Calculated properties

According to r²SCAN, CoCr3V4 (Pmmm, No. 47) has a volume dependence of the magnetic moment, ∂ln m/∂ln V of 5.29 and an inverse volume compressibility of 135 GPa.